Calculations on Fe₂LiNaF₇ (Imma) with PBE+U yield a lattice constant a of 7.432 Å, a lattice constant b of 10.74 Å and a lattice constant c of 7.140 Å.